Computed values

MgPd2Al intermetallic in Fm-3m by HSE06 -> computed band-gap energy 0.00 eV
tungsten telluride (WTe2) in R3m by HSE06 -> computed band-gap energy 1.39 eV; vs experimental value: WTe2 (1T', 6-layer polytype): band gap = 0.06 eV (quantum spin Hall monolayer on bilayer graphene/6H-SiC, scanning tunneling spectroscopy)
In4S2Te3Se in P1 by SCAN+rVV10 -> computed band-gap energy 1.30 eV
SrAg2S2 in P-3m1 by PBE0+SOC -> computed band-gap energy 2.58 eV
Al6GaN3As4 in R3m by HISS+SOC -> computed band-gap energy 0.00 eV
RbICl in P1, on the lattice of KICl by HISS -> computed band-gap energy 3.37 eV
Ba4H4At3Br in I4mm by HSE06 -> computed band-gap energy 3.77 eV
silver iridium sulfide (AgIrS2) in P-3m1, keeping the NaIrS2 lattice by HSE06 -> computed band-gap energy 1.35 eV
NbMnRuIr intermetallic in F-43m, (111) biaxial strain, ε = +1% by HSE12s -> computed band-gap energy 0.00 eV
LaAuZnP2 in P3m1, on the lattice of LaAuZnAs2 by r2SCAN -> computed band-gap energy 0.00 eV
magnesium gallium hafnium oxide (MgGa2HfO6) in R3 by DD-r²SCANH -> computed band-gap energy 6.69 eV
MoCu2Au2 in P-3m1 by HSE06 -> computed band-gap energy 0.00 eV
LiScAgAl intermetallic in F-43m by PBEsol -> computed band-gap energy 0.00 eV
ZnSe in R3m, on the lattice of ZnS by HISS+SOC -> computed band-gap energy 3.51 eV; vs experimental value: unstrained ZnSe (F-43m): band gap = 2.7 eV (bulk)
sodium cadmium iodide (Na2CdI4) in Cmmm by PBEsol+D3(BJ) -> computed band-gap energy 2.26 eV
ThSi2-type BaGe2 by SCAN -> computed band-gap energy 0.00 eV; vs experimental value: BaGe2 (orthorhombic, Pnma): band gap = 1.0 eV